Ge (germanium) (space group Fd-3m), uniaxial strain εzz, z ⊥ (100), εxx = εyy = εxy = 0 by RPBE => true tensile stress (at 36% tensile strain) 13.7 GPa, true tensile stress (at 39% tensile strain) 13.5 GPa
shorted FeCAP made of (111)-oriented Pca21 Hf0.5Zr0.5O2 and Ru(0001) electrodes, 6 cation planes thick, ordered alloy, hcp Ru strained to fit the film, abrupt single-domain model, polarization counted from cubic fluorite, with Ta in place of all the outermost cations and 1/2 O added for each outermost cation at its top interface, polarized away from the top interface by LDA on r2SCAN+rVV10 geometries (remark: not checked against measurements) => shift of the top interface's electron barrier from the stoichiometric interface's -0.51 eV
amorphous phase of In-Ga-Zn-O with 1:3:2 cation stoichiometry, O atom (of a hydroxyl; neighbours Zn at 2.00 Å (which has 4 O), Zn at 2.06 Å (4 O), In at 2.26 Å (5 O); H at 1.000 Å; 1.0 Å from the defect) at interstitial H (charge +1; as a hydroxyl; nearest metals Zn at 2.5 Å, In at 2.5 Å, Ga at 2.5 Å, Zn at 2.6 Å and In at 2.7 Å) by r2SCAN ΔSCF (remark: a learned potential made the glass; without the cell's charged background, about 0.2 eV higher per unit of positive charge) => core-level O 1s binding-energy shift (relative to its element's mean in the defect-free film) 1.13 eV
CH3F adsorbed on α-quartz SiO2(0001) with 9.7 geminal silanols per nm², coverage 0.70 per nm², intact by ωB97M-V//r2SCAN+rVV10 (remark: the same calculation in r2SCAN+rVV10 missed its lab check) => adsorption energy (negative if bound) -0.30 eV
gas-phase PbO2 fragmenting into PbO and atomic oxygen by CCSD(T)//ωB97X-D3(BJ) (remark: not checked against measurements; some of this molecule's thresholds have a large triples correction) => bond dissociation energy at 0 K 1.67 eV
amorphous In-Ga-Zn oxide (In:Ga:Zn = 1:1:4), O atom (neighbours Ga at 1.83 Å (which has 3 O), Zn at 1.94 Å (4 O), Zn at 1.99 Å (4 O), In at 2.53 Å (5 O); 2.96 Å from the defect) at an O vacancy (charge +1; the missing O was bonded to 1 Ga and 2 Zn; nearest metals Ga at 1.7 Å, Zn at 1.9 Å, Zn at 2.8 Å, Ga at 3.3 Å and Zn at 3.4 Å) by r²SCAN (remark: not checked against measurements; a learned potential made the glass; this form is never the stable one in HSE06) => isotropic ¹⁷O hyperfine coupling -26.8 MHz, principal ¹⁷O hyperfine value (smallest in size) -14.8 MHz, principal ¹⁷O hyperfine value (middle in size) -15.0 MHz, principal ¹⁷O hyperfine value (largest in size) -50.6 MHz
gas-phase dissociative electron attachment e⁻ + IrCp(CO)(OH2) → IrCp(OH2)⁻ (as loosely held pieces) + CO by ωB97M-V//ωB97X-D3(BJ) (remark: not checked against measurements) => thermochemical threshold energy at 0 K 2.05 eV
Σ37 (743)[-111] symmetric tilt grain boundary in CsCl-type IrAl by r²SCAN (remark: may depend on the cell's size) => radius of the largest interstitial hole, to the nearest nucleus 2.15 Å
AlAs (aluminum arsenide), substitutional Hf impurity at the Al site by DD-RSH-CAM (remark: this method missed its lab check on levels) => zero phonon line (hole capture at charge 0) 1.85 eV, relaxation energy (hole capture at charge 0) 0.16 eV, mean phonon energy (hole capture at charge 0) 33 meV, lower bound on the Huang Rhys factor (hole capture at charge 0) 4.7, classical barrier to nonradiative capture (hole capture at charge 0) 4.57 eV, emission peak if radiative (hole capture at charge 0) 1.70 eV
electron-impact ion-pair formation from gas-phase C2F3Br yielding CFBr⁺ and CF2⁻, parent molecule: bromotrifluoroethylene by PBE0-D3(BJ)//ωB97X-D3(BJ) (remark: not checked against measurements) => thermochemical threshold energy at 0 K 13.21 eV
InGaZnO4 (space group P2/m), Al on Ga's site next to Si on Ga's site, Ga and Zn ordered in rows, charge +1, C1 but nearly Cs symmetry, local vibrational mode: the highest of 6, mainly a stretch of O-Si by r²SCAN => share of the mode's kinetic energy (on an O 1.63 Å from the defect's Si) 0.52, share of the mode's kinetic energy (on the defect's Si) 0.41
(0001) face of bare cobalt, ordered monolayer of the sulfonic acid C18H38O3S (R-SO3H → RSO3* + ½ H2, R = octadecyl), packing density 3.81 molecules/nm², 1 per supercell by optB88-vdW on rev-vdW-DF2 geometries (remark: not checked against measurements) => reaction energy per molecule (from the uncoated surface and the gas, negative if favourable) -3.39 eV
TiSi2-type titanium digermanide, averaged over orientations, grain-boundary-free, specularity parameter 0, axes a < b < c by r2SCAN + a Boltzmann size-effect model (remark: not checked against measurements; its bulk resistivity comes from a calculation that missed its lab check) => square-wire resistivity at 295 K (5 nm wide) 42.5 μΩ cm, square-wire resistivity at 295 K (10 nm wide) 28.0 μΩ cm, square-wire resistivity at 295 K (20 nm wide) 20.6 μΩ cm, square-wire resistivity at 295 K (50 nm wide) 16.3 μΩ cm
bare tetragonal SrTiO3(001), SrO-ended, etch step *OH + *OH → *O + H2O(g) (H2O forming from OH and a neighbouring OH; once the site has reacted with 2 HCl), 1.21 nm² cell by rev-vdW-DF2//r2SCAN+rVV10 (remark: not checked against measurements; a higher saddle may lie on the way; the initial surface may have a lower form; the saddle covers only a later part of the step) => activation barrier 0.38 eV, overall barrier (largest rise from any state to a later one, desorption included) 1.37 eV
SiH(a) → H(a) + Si(a) dissociation step on the Si-terminated (112) facet of tetragonal MoSi2 by RPBE//rev-vdW-DF2 (remark: not checked against measurements; the surface itself rearranges) => reaction energy (each species adsorbed separately) -0.44 eV
reaction RuO(dmpd)* → Ru(dmpd)* + O* on Ru(10-11), dmpd: 2,4-dimethylpentadienyl by harmonic transition-state theory on RPBE//rev-vdW-DF2 => log10 of the forward rate constant in s⁻¹ (200 °C) 9.5, log10 of the forward rate constant in s⁻¹ (300 °C) 10.1, log10 of the forward rate constant in s⁻¹ (400 °C) 10.5, log10 of the backward rate constant in s⁻¹ (300 °C, per site at unit coverages) 7.0
bare molybdenum(110), MoCl5 adsorbed on a full inhibitor layer of acetic acid (bound by AcOH → C2H3O* + O* + ½ H2; 3.9 per nm²), less one molecule per cell,, 1.54 nm² periodic slab model by transition-state theory on optB88-vdW//r2SCAN+rVV10 (remark: not checked against measurements; with estimated vibrations) => Arrhenius activation energy of molecular desorption (400 °C) 3.13 eV, log10 of the rate constant of molecular desorption in s⁻¹ (250 °C) -12.2, log10 of the rate constant of molecular desorption in s⁻¹ (400 °C) -5.4, log10 of the rate constant of molecular desorption in s⁻¹ (550 °C) -1.1
InAl7N8 (space group Cm), interstitial H, alloy with ordered site occupancies by HSE (remark: a lower state may be missing) => highest stable charge 1 e, lowest stable charge -1 e
vacant O site with NH introduced, near the interface of amorphous Al2O3 on amorphous InGaZnO4, depth in a-Al2O3 = 2.0 Å, relative to interface 1 by r²SCAN (remark: one site in one model; a lower structure may be missing; not checked against measurements) => binding energy (positive if bound) relative to a free NH radical (Fermi level at the VBM of amorphous InGaZnO4) 1.63 eV, binding energy (positive if bound) relative to a free NH radical (Fermi level at mid-gap of amorphous InGaZnO4) 2.86 eV, binding energy (positive if bound) relative to a free NH radical (Fermi level at the CBM of amorphous InGaZnO4) 4.37 eV
the reaction SiCl2N(C(CH3)(NCH3))(CH3)* → SiClN(C(CH3)(NCH3))(CH3)* + Cl* on Co/Si-terminated CoSi(100) by optB88-vdW//rev-vdW-DF2 (remark: the same calculation in rev-vdW-DF2 missed its lab check) => activation barrier from the adsorbed reactant 0.72 eV
amorphous In-Ga-Zn oxide (In:Ga:Zn = 3:1:2), Zn atom (bonded to 4 O; to 5 O without the defect; 1.99 Å from the defect) at an O vacancy (charge 0; the missing O was bonded to 1 In and 3 Zn; nearest metals In at 1.7 Å, Zn at 2.0 Å, Zn at 2.3 Å, Zn at 2.5 Å and Zn at 3.4 Å) by r²SCAN (remark: not checked against measurements; a learned potential made the glass; it may ionize in a larger cell; with the core hole its sign may differ) => initial-state Zn 1s binding-energy shift (relative to its element's mean in the defect-free film) 0.39 eV, initial-state Zn 1s binding-energy shift (relative to the same atom without the defect) 0.56 eV
O* on Ir(111) at an acac* precoverage of 1.9 nm⁻², 1.61 nm² cell, acac: acetylacetonate by r2SCAN+rVV10//rev-vdW-DF2 (remark: the same calculation in rev-vdW-DF2 missed its lab check on clean surfaces) => formation energy (against H2O(g) and H2(g)) 0.44 eV
the (20-21)[1-210] symmetric tilt grain boundary in hcp Os by r²SCAN (remark: not checked against measurements) => work of separation 6.41 J/m²
reaction Ga(SiH3)3(g) + e⁻ → Ga(SiH3)2⁻(g) + SiH3(g) by PBE0-D3(BJ)//ωB97X-D3(BJ) (remark: not checked against measurements) => thermochemical threshold energy at 0 K 0.90 eV
Ni3Al (space group Pm-3m), Cl trapped at a vacancy of Ni, Cl next to 4 Ni and 4 Al by r²SCAN (remark: run without spin, though r2SCAN would give the crystal moments) => shortest Cl-Ni distance 2.18 Å, shortest Cl-Al distance 2.71 Å, distance of Cl from the nearest ideal Ni site (a vacated one) 0.62 Å
an isolated pair of neutral Co and Ni atoms, lowest electronic state found, head-on collision, by centre-of-mass energy by scalar-relativistic PBE0 (remark: not checked against measurements) => distance of closest approach (at 1 eV) 1.673 Å, distance of closest approach (at 3 eV) 1.556 Å, distance of closest approach (at 10 eV) 1.367 Å, distance of closest approach (at 30 eV) 1.162 Å, distance of closest approach (at 100 eV) 0.933 Å, distance of closest approach (at 300 eV) 0.721 Å
Au (gold) (space group Fm-3m), substitutional P dopant by r2SCAN + defect scattering theory => residual resistivity in the dilute limit 9.71 μΩ cm per at.%
Co(NO)* on Si-terminated CoSi2(111) by optB88-vdW//rev-vdW-DF2 (remark: the same calculation in rev-vdW-DF2 missed its lab check) => formation energy (against Co(s), NH3(g), H2O(g) and H2(g)) 1.15 eV
gaseous GeH2Me2, name: dimethylgermane by ωB97M-V//ωB97X-D3(BJ) => C 2p share of the orbital emptied by vertical ionization 67 %, Ge 4p share of the orbital emptied by vertical ionization 21 %, H 1s share of the orbital emptied by vertical ionization 7 %, root-mean-square radius of the orbital emptied by vertical ionization 1.8 Å
initial complex of AlCl3 with Si2H6 on the gas-phase ligand-exchange pathway to AlHCl2 + SiH3SiH2Cl, singlet state by ωB97X-D3(BJ) => entropy at 298 K and 1 bar relative to the separated reactants -140.3 J/(mol K), Al-Si distance (additional bond between the two reactants) 3.02 Å, Al-Si Mayer bond order (additional bond between the two reactants) 0.17, total Hirshfeld charge on the first reactant's atoms -0.15 e
thermal ALD of Ni2Si on Ni-terminated δ-Ni2Si(100) (axes b < a < c) from Ni(EtCp)2, then SiH4, doses: 10 Pa for 2 s then 100 Pa for 10 s, with 5 s purges by a mean-field microkinetic model on optB88-vdW//rev-vdW-DF2 (worse than guessing on published processes) (remark: this model missed its lab check; growth from the precursor alone may be false; the model has no sink for the precursor's carbon, so any that stays limits growth; saturation is unsure, as dense layers rebuild the surface; unlimited, CVD-like growth from an endless supply of gas, off the film's composition, with solid C favoured) => net Ni growth per cycle (200 °C) 0.19 atoms/nm², net Si growth per cycle (200 °C) 0.38 atoms/nm², net Ni growth per cycle (300 °C) 4.2 atoms/nm², net Si growth per cycle (300 °C) 8.3 atoms/nm², net Ni growth per cycle (400 °C) 51 atoms/nm², net Si growth per cycle (400 °C) 100 atoms/nm²
Lu-doped β-Ga2O3 (C2/m, 8.33% of Ga sites substituted, 3.2×10²¹ cm⁻³), neutral dopant in a periodic supercell, site coordinated by 6 O, undoped r2SCAN lattice parameters, without SOC by TASK on r2SCAN geometries (remark: not checked against measurements) => dopant scattering potential for electrons (rms matrix element times cell volume, between states 0.87 Å⁻¹ apart and 1.74 eV from the band edge) 31 eV Å³